Computed values

formula; symmetry; case; theory; remark; result
hexagonal InN; -; Mg atom occupying an In lattice site (Mg_In), charge -1; r2SCAN + T-matrix; "not checked against measurements; the defect's scattering is probably a little low; a weak resonance can come from the cell's size"; resonant phonon-scattering frequency 5.0 THz
perovskite CaTiO3 with 4 La for Ca and 4 Ga for Ti in 8 formula units; -; one quasi-random cell, stress-free, space group P1, pseudocubic axes a ≤ b ≤ c; DFT-LDA; the same calculation in PBEsol on the r2SCAN+rVV10 structure missed its lab check; "optical permittivity along a 5.41; optical permittivity along b 5.40; optical permittivity along c 5.40"
tetragonal (P42/nmc) HfO2 with Be on 3.12% of the cation sites and compensating vacancies on 1.56% of the O sites; -; clamped to the polar phase's (001) plane at 0% biaxial strain, in its own lowest orientation, one quasi-random Hf31BeO63 cell; DFT (PBEsol); "not checked against measurements; the tetragonal cell is distorted, and is tetragonal only on average"; theoretical band gap (counting any defect levels) 4.36 eV
clean GaAs(001)-(2×4)β2; -; "reaction AsH2C(CH3)3(g) → AsHC(CH3)3* + H* (dissociative adsorption; AsHC(CH3)3 goes to the Ga atom and H to the As atom) at a threefold atom at the trench's edge and the dimer atom that it bears (bare Ga and bare As), 2.55 nm² cell"; transition-state theory on ωB97M-V//r2SCAN+rVV10; r2SCAN+rVV10 missed its lab check on barriers; "log10 of the rate constant of crossing the barrier in s⁻¹ (from the adsorbed state, 400 °C) 2.6; log10 of the rate constant of crossing the barrier in s⁻¹ (from the adsorbed state, 550 °C) 4.5; log10 of the rate constant of crossing the barrier in s⁻¹ (from the adsorbed state, 700 °C) 5.8"
ZnO:F (P6_3mc, N_F = 8.8×10²⁰ cm⁻³, substitutional on 2.08% of the O sublattice); -; periodic array of neutral dopants, at the undoped r2SCAN lattice, no spin-orbit coupling; TASK on r2SCAN geometries; not checked against measurements; Fermi level above the conduction band edge 0.975 eV
gas-phase reaction PtBr3 → PtBr2 + Br; -; -; CCSD(T)//PBE0-D3(BJ); "not checked against measurements; spin-orbit coupling is treated only roughly; the program warned about an electronic state"; bond dissociation enthalpy at 298 K 155.8 kJ/mol
CF2O(ads) → CFO(ads) + F(ads) on the Ru(0001) surface; -; -; r2SCAN+rVV10//rev-vdW-DF2; the same calculation in rev-vdW-DF2 missed its lab check; "activation barrier from the adsorbed reactant 0.05 eV; energy of the transition state relative to the gas-phase reactant -1.07 eV"
hydroxylated α-Al2O3(0001), with 15.3 bridging OH per nm²; -; Ga atom (bonded to 3 C, and to O of the surface) of intact adsorbed GaMe3, coverage 0.73 per nm²; PBEsol ΔSCF on r2SCAN+rVV10 geometries; not checked against measurements; core-level Ga 2p3/2 binding-energy shift (relative to Ga bonded to 3 C in gaseous GaMe3) -2.25 eV
perovskite-type BaZrO3; -; (001) film at -3% biaxial strain, space group I4/mcm; DFT (PBEsol); not checked against measurements; "strain energy relative to the stress-free cell 115.0 meV per formula unit; mean in-plane stress (positive if tensile) -9.1 GPa"
wurtzite AlN; P63mc; interstitial H next to interstitial N, in its lowest form at each charge; HSE06 hybrid DFT; not checked against measurements; "relaxation volume (charge -2, Fermi level at the valence band top) 13.1 Å³; relaxation volume (charge -2, Fermi level at the conduction band bottom) -0.9 Å³; slope of the formation energy with tensile biaxial strain in the (001) plane (charge -2, Fermi level at the valence band top) -474 meV/%; slope of the formation energy with tensile strain under uniaxial stress along [100] (charge -2, Fermi level at the valence band top, minimum over orientations) -169 meV/%; slope of the formation energy with tensile strain under uniaxial stress along [100] (charge -2, Fermi level at the valence band top, maximum over orientations) -167 meV/%"
Zr2Al2O7 in non-crystalline form; -; one He atom; transition-state theory on PBE0-D3(BJ) on r2SCAN+rVV10 geometries; "not checked against measurements; a learned potential made the glass; uncertain by an order of magnitude or more; a real film may be far more permeable"; "log10 of the permeability in mol/(m s Pa) (dilute gas, 25 °C, median over 5 cells) -47.2; log10 of the permeability in mol/(m s Pa) (dilute gas, 200 °C, median over 5 cells) -34.7; log10 of the permeability in mol/(m s Pa) (dilute gas, 400 °C, median over 5 cells) -28.4"
H3O⁺-mediated In–O bond hydrolysis in InF2(H2O)–OIn(OH)2(H2O) (In2O3 cluster model) in aqueous solution; -; 3 further explicit waters, etchant at 1 mol/L, hydrolysis; ωB97M-V/SMD//B3LYP-D4; "this method missed its lab check; the metal has fewer neighbors than in many solids, so may react far more easily than its film; the metal may hold too few waters; ωB97M-V's barriers on metals are below measured ones; forms with a further bridge, which can be much lower, were left out"; "Gibbs energy barrier at 25 °C (largest rise from the reactants or any minimum reached first) 53.3 kJ/mol; log10 of the Eyring rate per bond in s⁻¹ (25 °C, 1 mol/L of etchant) 3.5"